Computed values

crystal	space group	system	method	remark	result
V2N	P-31m	interstitial O, another low site, O next to 6 V and 1 N, host N displaced off the lattice sites, 1.89 Å from the nearest ideal V site	r²SCAN	not checked against measurements	energy above the r2SCAN ground-state configuration (O coordinated by 6 V and 2 N, ZPE not included) 0.07 eV
tungsten carbide (WC)	P6̄m2	Clᵢ, other low-energy position, Cl in place of a host C pushed off-site, Cl neighbors W ×6 and C ×9, Cl offset 0.05 Å from the nearest regular C lattice site	r²SCAN	not checked against measurements; the small cell strains the interstitial, raising its energy	energy above the r2SCAN ground-state configuration (Cl coordinated by 6 W and 9 C, host C displaced from its lattice position, ZPE not included) 0.12 eV
copper (Cu)	Fm3̄m	Brᵢ, secondary low-energy Br kick-out site at Cu, 9-fold Cu coordination, off-site Cu relaxation, 0.53 Å from nearest ideal Cu site	PBEsol on rescaled r²SCAN geometries	not checked against measurements; the small cell strains the interstitial, raising its energy	E − E_min, E_min being r2SCAN's most stable Br site (6 Cu neighbours, host Cu off its ideal sites), without zero-point correction 0.09 eV